Computed values

Nb$_{4}$CoBe (I422, no. 97) by r2SCAN meta-GGA → enthalpy of formation -0.09 eV atom⁻¹
ThOS (R$\bar{3}$m, no. 166) by r2SCAN meta-GGA → enthalpy of formation -3.15 eV atom⁻¹
Ba$_{2}$Cd (I4/mmm, no. 139) by r2SCAN meta-GGA → total magnetic moment per atom 0.00 μB per atom
GeSi2O6 (P42/mnm) by r2SCAN, of the electrons alone → real part of the refractive index 1.868, linear birefringence 0.060